According to DFT (LDA), a copper-on-nickel substitution (9-fold site) in YNiAl (P31m, trigonal) (site fraction 1/9) (remark: doubtful: it includes the strain energy of another functional's geometry) has a ΔE_sub of 0.40 eV.
According to RPBE, a bismuth-on-tellurium substitution (site 1 of 3) in a sheet of ordered Sb2S1.5Te1.5 (site fraction 1/6) (remark: doubtful: it includes the strain energy of another functional's geometry) has a ΔE_sub of 1.28 eV.
According to DFT-PBEsol, an arsenic substitutional in S (P3221, trigonal) (site fraction 1/27) (remark: doubtful: it includes the strain energy of another functional's geometry) has a ΔE_sub of 0.72 eV.
According to DFT-PBEsol, Cd substituting for Al (site 1 of 2) in Al2TaNbO8 (Cm) (1 in 6) has a ΔE_sub of 7.58 eV.
According to PET-MAD-S 1.6 (machine-learned potential), Pb substituting for In in Sc6In2CN (Fm-3m) (1 in 8) has a ΔE_sub of 0.06 eV.
At the r²SCAN+SOC level, a zinc-on-scandium substitution (site 5 of 5) in InSc5N5Sb (P3m1, trigonal) (site fraction 1/15) (remark: doubtful: it includes the strain energy of another functional's geometry) shows a ΔE_sub of 4.23 eV.
According to DFT (LDA), an yttrium-on-scandium substitution (site 1 of 2) in hexagonal ScMnO3 (site fraction 1/6) (remark: doubtful: it includes the strain energy of another functional's geometry) has a ΔE_sub of -0.01 eV.
According to DFT (r2SCAN), Ag substituting for Cu in CuCd2GaS4 (I-42m) (1 in 5) has a ΔE_sub of 0.17 eV.
According to SevenNet-l3i5 (machine-learned potential), a fluorine-on-oxygen substitution in tetragonal GeO2 (site fraction 1/16) has a ΔE_sub of -0.04 eV.
At the WC level, a bismuth-on-titanium substitution in ordered Hf0.5Ti0.5O2 (I-4m2, tetragonal) (site fraction 1/5) (remark: doubtful: it includes the strain energy of another functional's geometry) shows a ΔE_sub of 7.79 eV.
At the DFT (LDA) level, a lead-on-antimony substitution in Bi5Sb3 (R3m, rhombohedral) (site fraction 1/12) (remark: doubtful) shows a ΔE_sub of 0.30 eV.
According to DFT (r2SCAN), Cd substituting for Ca in Ca2NiH4 (Cmmm) (1 in 8) (remark: doubtful: it includes the strain energy of another functional's geometry) has a ΔE_sub of 1.38 eV.
According to DFT-PBEsol, an arsenic-on-sulfur substitution (site 1 of 6) in ordered Hg0.5Zn0.5S (P3m1, trigonal) (site fraction 1/18) has a ΔE_sub of 1.61 eV.
According to DFT-PBEsol, a fluorine-on-oxygen substitution (site 3 of 4) in BaSrTi2O6 (P4mm, tetragonal) (site fraction 1/18) has a ΔE_sub of -0.60 eV.
At the DFT (LDA) level, a bismuth-on-selenium substitution (next to 1 Sn and 2 Ti) in TiSnSe4 (P2/m, monoclinic) (site fraction 1/16) shows a ΔE_sub of 0.53 eV.
At the DFT-PBE level, an oxygen-on-nitrogen substitution (site 3 of 5) in B6N5P (Cm, monoclinic) (site fraction 1/15) shows a ΔE_sub of 1.92 eV.
According to PET-OMAD-S (machine-learned potential), an antimony-on-silicon substitution (site 3 of 3) in MoSi3C4 (P3m1, trigonal) (site fraction 1/12) has a ΔE_sub of 3.34 eV.
At the DFT (r2SCAN) level, P substituting for Se in Pb3SnSeTe3 (P4/mmm) (1 in 4) shows a ΔE_sub of 1.75 eV.
At the DFT-PBEsol level, a tellurium-on-antimony substitution in Al4P2AsSb (R3m, rhombohedral) (site fraction 1/4) (remark: doubtful: it includes the strain energy of another functional's geometry) shows a ΔE_sub of -0.03 eV.
According to revPBE+D3(BJ), a tin-on-aluminum substitution (4-fold site) in sillimanite (Al2SiO5) (site fraction 1/8) (remark: doubtful: it includes the strain energy of another functional's geometry) has a ΔE_sub of 6.44 eV.
At the DFT (r2SCAN) level, a barium-on-rubidium substitution in RbNaH2O2 (Pm, monoclinic) (site fraction 1/6) (remark: doubtful: it includes the strain energy of another functional's geometry) shows a ΔE_sub of -1.39 eV.
At the PET-OMAD-S (machine-learned potential) level, a zinc-on-indium substitution in ordered Sc0.75In0.25N (R-3m, rhombohedral) (site fraction 1/4) shows a ΔE_sub of 0.43 eV.
At the DFT-PBE level, In substituting for Ge (site 3 of 4) in Ge2SiN4 (Pm) (1 in 12) shows a ΔE_sub of 2.73 eV.
At the DFT-PBEsol level, a gold-on-mercury substitution (next to 3 Se and 1 Te) in ordered HgSe0.5Te0.5 (P3m1, trigonal) (site fraction 1/18) shows a ΔE_sub of 0.79 eV.